formula  case  functional  remark  transition-state energy relative to the gas-phase reactant [eV]
C$_2$H$_2$* → 2 CH* on O-precovered Rh(111) (11.9 O/nm²)  1.01 nm² surface supercell  r2SCAN+rVV10//rev-vdW-DF2  the same calculation in rev-vdW-DF2 missed its lab check on clean surfaces' barriers; the layer rearranges into a higher form than its reference, and a lower one may exist; any barrier to entering the layer is left out; the slab's lower magnetic state isn't used  -0.53
SiF$_2$(CH$_3$)$_2$(ads) → SiF$_2$CH$_3$(ads) + CH$_3$(ads) on Mo(110)  -  RPBE//rev-vdW-DF2  DFT didn't follow the whole path  1.30
Ru(acac)3 → Ru(acac)2 + acac (reactant and products adsorbed on Ru(0001))  acac: acetylacetonate  rev-vdW-DF2  this method missed its lab check; DFT didn't follow the whole path  -2.89
elementary step CH$_3$OH* → CH$_3$O* + H* on F-covered Ir(111) with 13.6 preadsorbed F atoms per nm²  1.03 nm² surface supercell  optB88-vdW//rev-vdW-DF2  the same calculation in rev-vdW-DF2 missed its lab check on clean surfaces' barriers; any barrier to entering the layer is left out  -0.29